Calculated properties

We ran r²SCAN+rVV10 on TlThSe$_2$Cl (space group P2$_1$/m, monoclinic) and found that its m$_e$* (DOS) is 2.8 m₀, its effective density of states in the conduction band at 300 K is 1.2e+20 cm⁻³, its energy offset of the second conduction band from the first is 0.16 eV, its m$_h$* is 0.77 m₀, its m$_h$* (DOS) is 1.5 m₀ and its 300 K effective density of valence-band states N$_V$ is 4.4e+19 cm⁻³.